Computed values

La2ScAg3 (P4/mmm, no. 123) by HSEsol => incompressibility 62 GPa